DFT (r2SCAN) gives the point defect Al_In in cubic Cu4InY in F-43m, no. 216 (1/4 substitution) a cell length a of 7.151 Å, a ⟨d⟩ from the doped site to its 16 NNs of 2.971 Å and a ΔV_atom/V_atom of -1.185 %.

r2SCAN+D3(BJ) predicts that tetragonal O8Rb in P4/mmm, no. 123 has a cell length a of 5.063 Å and a c-axis lattice parameter of 5.408 Å.

DFT (PBEsol) predicts that tetragonal CuNi4Pt5 in P4/mmm, no. 123 has a cell length a of 2.689 Å and a c-axis lattice parameter of 17.89 Å.

DFT (r2SCAN) gives the point defect O_N in rhombohedral HfNZr2 in R-3m, no. 166 (1/7 substitution) a cell length a of 3.236 Å, a c-axis lattice parameter of 23.61 Å, a ⟨d⟩ from the doped site to its 6 NNs of 2.317 Å and a ΔV_atom/V_atom of -0.107 %.

DFT (r2SCAN) predicts that Hf2Ta2WC5 in R-3m has a cell length a of 3.193 Å and a c-axis lattice parameter of 38.90 Å.

DFT (r2SCAN) gives the point defect Cd_Sn (9-fold site) in orthorhombic Ba3In2Sn3 in Cmcm, no. 63 (Cd doping level: 16.7%) a cell length a of 4.953 Å, a lattice constant b of 13.30 Å, a c-axis lattice parameter of 17.11 Å, a ⟨d⟩ from the doped site to its 2 NNs of 3.087 Å and a ΔV_atom/V_atom of 0.439 %.

DFT (PBEsol) predicts that triclinic PbS2Se2Sn2Zn in P1, no. 1 has a cell length a of 4.060 Å, a lattice constant b of 6.826 Å, a c-axis lattice parameter of 7.915 Å, a density of 5.940 g/cm³, an average nearest-neighbor distance of 2.549 Å and an average nearest-neighbor distance for sulfur atoms of 2.496 Å.

r2SCAN+D3(BJ) gives Br substituting for Te (next to 2 Sb and 1 Sc) in ScSbSe2Te in P1 (1 in 6) a cell length a of 3.954 Å, a lattice constant b of 7.181 Å, a c-axis lattice parameter of 10.20 Å, a ⟨d⟩ from the doped site to its 3 NNs of 2.970 Å and a ΔV_atom/V_atom of -0.238 %.

hybrid DFT (HSE06) predicts that monoclinic Al2HgSe2Te2 in C2, no. 5 has a cell length a of 8.398 Å, a lattice constant b of 11.27 Å, a c-axis lattice parameter of 6.009 Å, a density of 5.362 g/cm³, an average nearest-neighbor distance of 2.517 Å and an Al–neighbour distance averaged over the 4 closest atoms of 2.515 Å.

DFT (r2SCAN) gives the point defect Ir_Li in ilmenite-type LN (1/8 substitution) a cell length a of 5.203 Å, a c-axis lattice parameter of 14.18 Å, a ⟨d⟩ from the doped site to its 6 NNs of 2.113 Å and a ΔV_atom/V_atom of 0.045 %.

DFT (r2SCAN) gives orthorhombic GeRu5Sc6 in Immm, no. 71 a cell length a of 4.516 Å, a lattice constant b of 6.508 Å, a c-axis lattice parameter of 13.56 Å, a density of 7.064 g/cm³, an average nearest-neighbor distance of 2.753 Å and a shortest nearest-neighbor distance of 2.727 Å.

DFT (r2SCAN) predicts that Li substituting for Ag in Pt6AgIn in P4/mmm (1 in 4) has a cell length a of 3.991 Å, a c-axis lattice parameter of 7.916 Å, a ⟨d⟩ from the doped site to its 12 NNs of 2.767 Å and a ΔV_atom/V_atom of -0.938 %.

DFT (r2SCAN) gives the point defect O_N (site 2 of 3) in rhombohedral Al5GaN5P in R3, no. 146 (1/10 substitution) a cell length a of 5.594 Å, a c-axis lattice parameter of 16.20 Å, a ⟨d⟩ from the doped site to its 4 NNs of 1.925 Å and a ΔV_atom/V_atom of 2.283 %.

DFT (r2SCAN) predicts that orthorhombic Au3PdSr4 in Pmm2, no. 25 has a cell length a of 4.313 Å, a lattice constant b of 4.664 Å, a c-axis lattice parameter of 11.54 Å, a density of 7.495 g/cm³, an average nearest-neighbor distance of 3.073 Å and a Sr–neighbour distance averaged over the 7 closest atoms of 3.272 Å.

DFT (r2SCAN) gives the point defect Pt_Ag (10-fold site) in hexagonal Ag6CaGa4 in P-6m2, no. 187 (1/18 substitution) a cell length a of 7.387 Å, a c-axis lattice parameter of 4.277 Å, a ⟨d⟩ from the doped site to its 10 NNs of 2.867 Å and a ΔV_atom/V_atom of -0.718 %.

DFT (r2SCAN) gives Au2Cu3InSn6 in R-3 a cell length a of 7.519 Å and a c-axis lattice parameter of 15.87 Å.